DFT-PBEsol predicts that MnZnTe2 (space group R-3m) has a density of states within about 0.2 eV of the Fermi level of 0.512 states/eV per atom, a mean Fermi velocity of 4.879 10⁵ m/s, a spin polarisation near the Fermi level of -4.37 % and a largest spin moment on one atom of 3.601 μB.